crystal & system & functional & remark & ⁸⁹Y Fermi contact coupling a$_{iso}$ [MHz] & anisotropic ⁸⁹Y hyperfine parameter b (A∥ = a + 2b) [MHz] \\
\hline
C-type Y$_{2}$O$_{3}$ & point defect $\mathrm{Al_{Y}}$, charge +1, spin 1/2, on the Y site with 6 O at a mean 2.28 Å, about C1 symmetry, nucleus: Y with 6 O at 2.23 to 2.39 Å, 2.23 Å from the atom with the most spin & PBEsol on HSE06 geometries & the isotropic part lacks core polarization & 7.34 & 0.18 \\